DFT results

crystal & space group & method & wavelength of the dip in reflectivity [nm] & reflectance at the dip [%] \\
\hline
hexagonal BaAuGe (barium gold germanide) & No. 187 & DFT-r2SCAN & 410 & 17 \\